DFT results

Calculations on 4H-SiC (P63mc) with In on 2.08% of the C sites (1.0×10²¹ cm⁻³) (periodic array of neutral dopants, site beside 4 Si (hexagonal), at the undoped r2SCAN lattice, site symmetry 3m, no spin-orbit coupling) with HSE06 on r2SCAN geometries (remark: not checked against measurements; another form is close in energy, and other methods may prefer it) yield a theoretical mean energy of the second-lowest minority-spin In p level in the gap (above the valence band edge) of 2.02 eV, a theoretical bottom of the second-lowest minority-spin In p level in the gap (above the valence band edge) of 1.92 eV, a theoretical top of the second-lowest minority-spin In p level in the gap (above the valence band edge) of 2.10 eV, a filling of the second-lowest minority-spin In p level in the gap of 50 % and a share on In of the second-lowest minority-spin In p level in the gap of 31 %.